Calculated properties

formula	case	theory	remark	result
gas-phase reaction between SiH(CH₃)₃ and atomic O yielding SiH(CH₂)(CH₃)₂ and OH by abstraction	-	PBE0-D3(BJ)//ωB97X-D3(BJ)	-	enthalpy change from reactants to products at 298 K -11.7 kJ mol⁻¹
addition reaction MoO₂I₂ + N₂H₄ → MoO(NH₂NH)(OH)I₂ in the gas phase	-	PBE0-D3(BJ)//ωB97X-D3(BJ)	not checked against measurements	enthalpy change from reactants to products at 298 K -54.6 kJ mol⁻¹
the gas-phase reaction cyclo[CH(CH3)CH2CH2CH2CH2] → cyclo[CH2CH2CH2CH2CH] + CH3	-	optB88-vdW//PBE0-D3(BJ)	-	molar enthalpy of reaction at 298 K 341.9 kJ mol⁻¹
gas-phase reaction WF6 → WF5 + F	-	RPBE//PBE0-D3(BJ)	-	molar enthalpy of reaction at 298 K 495.5 kJ mol⁻¹
gas-phase reaction Ru(EtCp)Me(CO)2 + H2 → RuHMe(CO)2 + EtCpH	-	r²SCAN-D4//PBE0-D3(BJ)	not checked against measurements	reaction enthalpy change, ΔH_rxn (298 K) 219.7 kJ mol⁻¹
gas-phase reaction SiPh(OMe)3 → SiHPh(OMe)2 + HCHO	-	PBE0-D3(BJ)	not checked against measurements	reaction enthalpy change, ΔH_rxn (298 K) 210.6 kJ mol⁻¹; entropy of reaction at 298 K and 1 bar 161 J/(mol K)
gas-phase reaction SeH2 + NH3 → SeH(NH2) + H2	-	ωB97M(2)//PBE0-D3(BJ)	not checked against measurements	reaction enthalpy change, ΔH_rxn (298 K) 105.4 kJ mol⁻¹
the gas-phase reaction CO2 → CO + O	-	r²SCAN+rVV10//PBE0-D3(BJ)	not checked against measurements	molar enthalpy of reaction at 298 K 572.3 kJ mol⁻¹
gas-phase reaction CH3NCHC(CH2)OH → CH3NCHCCH + H2O	-	ωB97M(2)//PBE0-D3(BJ)	not checked against measurements	molar enthalpy of reaction at 298 K 152.2 kJ mol⁻¹
gas-phase reaction ZrCl3(O2CH) → ZrHCl3 + CO2	-	CCSD(T)//PBE0-D3(BJ)	not checked against measurements	reaction enthalpy change, ΔH_rxn (298 K) 179.5 kJ mol⁻¹
the gas-phase oxidative addition Co(CH2CHCH2)(CO)2 + HCl → CoH(CH2CHCH2)Cl(CO)2	-	r²SCAN-D4//ωB97X-D3(BJ)	the same calculation in ωB97M-V missed its lab check on transition metals' reaction enthalpies; a species has a lower, rearranged form; the path may end in a higher isomer of the product	enthalpy change from reactants to products at 298 K -42.0 kJ mol⁻¹
gas-phase reaction B(OMe)3 + H2O → B(OH)(OMe)2 + MeOH	-	r²SCAN-D4//PBE0-D3(BJ)	not checked against measurements	reaction enthalpy change, ΔH_rxn (298 K) 4.9 kJ mol⁻¹
the gas-phase reaction AsH2(NMe2) → AsH + HNMe2	-	ωB97M-V//PBE0-D3(BJ)	not checked against measurements	reaction enthalpy change, ΔH_rxn (298 K) 123.0 kJ mol⁻¹; free energy change ΔG for the reaction at 298 K, 1 bar 79 kJ mol⁻¹; free energy change ΔG for the reaction at 500 K, 1 bar 49 kJ mol⁻¹; free energy change ΔG for the reaction at 700 K, 1 bar 21 kJ mol⁻¹
insertion reaction MoO₂I₂ + SiF₂ → MoO₂(SiF₂I)I in the gas phase	-	r²SCAN-D4//ωB97X-D3(BJ)	the same calculation in ωB97M-V missed its lab check on transition metals' reaction enthalpies; a species has a lower, rearranged form	enthalpy change from reactants to products at 298 K -97.8 kJ mol⁻¹
gas-phase reaction SiH2Br2 → SiHBr2 + H	-	ωB97M-V//PBE0-D3(BJ) in PySCF	not checked against measurements	molar enthalpy of reaction at 298 K 377.6 kJ mol⁻¹
the gas-phase reaction Al(N(CH3)2)2(iPr-amd) → AlH(N(CH3)2)(iPr-amd) + CH3NCH2	iPr-amd: N,N'-diisopropylacetamidinate	rev-vdW-DF2//PBE0-D3(BJ)	not checked against measurements	molar enthalpy of reaction at 298 K 154.3 kJ mol⁻¹
vapor-phase ligand metathesis of Hf(CH₃O)₄ with AlH₃ giving HfH(CH₃O)₃ and AlH₂(CH₃O)	-	r²SCAN-D4//ωB97X-D3(BJ)	not checked against measurements	enthalpy change from reactants to products at 298 K 21.9 kJ mol⁻¹
the gas-phase reaction SeH(OMe) → SeH2 + HCHO	-	ωB97M(2)//PBE0-D3(BJ)	not checked against measurements	reaction enthalpy change, ΔH_rxn (298 K) -18.8 kJ mol⁻¹
gas-phase reaction Mo(O)HF2 → MoOF + HF	-	r²SCAN-D4//PBE0-D3(BJ)	not checked against measurements	reaction enthalpy change, ΔH_rxn (298 K) 249.5 kJ mol⁻¹
vapor-phase conversion of RhCl(PF₃) into RhH(NH₂)Cl(PF₃) via NH₃ oxidative addition	-	CCSD(T)//ωB97X-D3(BJ)	the same calculation in ωB97M-V missed its lab check on transition metals' reaction enthalpies; a species has a lower, rearranged form	enthalpy change from reactants to products at 298 K -56.7 kJ mol⁻¹
gas-phase reaction Y(NMe2)3 → YH(NMe2)2 + MeN=CH2	-	CCSD(T)//PBE0-D3(BJ)	not checked against measurements	reaction enthalpy change, ΔH_rxn (298 K) 187.4 kJ mol⁻¹
gas-phase ligand exchange Ir(Me-amd)(CO)2 + BH3 → IrH(CO)2 + BH2N(C(CH3)(NCH3))(CH3)	Me-amd: N,N'-dimethylacetamidinate	PBE0-D3(BJ)//ωB97X-D3(BJ)	not checked against measurements	enthalpy change from reactants to products at 298 K 19.6 kJ mol⁻¹
vapor-phase conversion of Ru(CH₂CHCHCH₂)(CO)₂ into RuH(CH₂CHCHCH₂)(SiH₃)(CO)₂ via SiH₄ oxidative addition	-	r²SCAN-D4//ωB97X-D3(BJ)	the same calculation in ωB97M-V missed its lab check on transition metals' reaction enthalpies; the bond is only partly broken in the product	enthalpy change from reactants to products at 298 K -106.1 kJ mol⁻¹
the gas-phase reaction Lu(OiPr)3 → LuH(OiPr)2 + Me2CO	-	ωB97M-V//PBE0-D3(BJ)	not checked against measurements	reaction enthalpy change, ΔH_rxn (298 K) 211.8 kJ mol⁻¹; free energy change ΔG for the reaction at 298 K, 1 bar 160 kJ mol⁻¹; free energy change ΔG for the reaction at 500 K, 1 bar 123 kJ mol⁻¹; free energy change ΔG for the reaction at 700 K, 1 bar 85 kJ mol⁻¹
gas-phase reaction TaBr5 + H2 → TaHBr4 + HBr	-	ωB97M-V//PBE0-D3(BJ)	not checked against measurements	reaction enthalpy change, ΔH_rxn (298 K) 96.5 kJ mol⁻¹; free energy change ΔG for the reaction at 298 K, 1 bar 85 kJ mol⁻¹; free energy change ΔG for the reaction at 500 K, 1 bar 77 kJ mol⁻¹; free energy change ΔG for the reaction at 700 K, 1 bar 70 kJ mol⁻¹
gas-phase reaction BH2OC(CH3)(CHC(CH3)(O)) → CH3C(O)CHCCH2 + BH2OH	-	r²SCAN-D4//PBE0-D3(BJ)	not checked against measurements	molar enthalpy of reaction at 298 K 216.6 kJ mol⁻¹
gas-phase abstraction reaction of SiHCl₃ with NH₂ to give SiCl₃ and NH₃	-	PW6B95-D3(BJ)//ωB97X-D3(BJ)	-	enthalpy change from reactants to products at 298 K -68.3 kJ mol⁻¹
gas-phase reaction AlH2(OEt) → AlH + EtOH	-	r²SCAN-D4//PBE0-D3(BJ)	not checked against measurements	reaction enthalpy change, ΔH_rxn (298 K) 274.9 kJ mol⁻¹
gas-phase reaction Al(CH3CH(CH2)CH3)2(N(CH3)2) → Al(CH3CH(CH2)CH3)(N(CH3)2)(CH3) + CH3CHCH2	-	RPBE//PBE0-D3(BJ)	not checked against measurements	molar enthalpy of reaction at 298 K 34.7 kJ mol⁻¹
gas-phase reaction CH4 → CH3 + H	-	optB88-vdW//PBE0-D3(BJ)	-	molar enthalpy of reaction at 298 K 433.9 kJ mol⁻¹
gas-phase reaction WBr5 + SiH4 → WHBr4 + SiH3Br	-	PBE0-D3(BJ)	not checked against measurements; spin-orbit coupling is treated only roughly	reaction enthalpy change, ΔH_rxn (298 K) 3.2 kJ mol⁻¹; entropy of reaction at 298 K and 1 bar 32 J/(mol K)
gas-phase reaction between Ta(CH₃)₃Cl₂ and atomic H yielding Ta(CH₃)₃Cl and HCl by abstraction	-	PBE0-D3(BJ)//ωB97X-D3(BJ)	the same calculation in ωB97M-V missed its lab check on transition metals' reaction enthalpies; strong spin-orbit coupling is left out	enthalpy change from reactants to products at 298 K -2.8 kJ mol⁻¹